According to hybrid DFT (HSE06), a vacancy on an O site with F incorporated, near the interface of SiO2 on Si(001) (structure model 3) (5.6 angstroms inside the SiO2 (amorphous) from interface 1) (remark: one site in one model; one charge is only metastable; this method missed its lab check) has a (0/-1) charge transition level above the Si VBM of 1.58 eV. At the DFT (r2SCAN) level, an O vacancy with added 2 H near the interface of Si4O5N2 on Si(001) (4.7 Å into the amorphous Si4O5N2 from interface 1) (remark: one site in one model; one charge is only metastable; the passivant doesn't stay bonded at the defect; the same calculation in HSE06 missed its lab check) shows a (+2/+1) charge transition level above the Si VBM of -0.15 eV.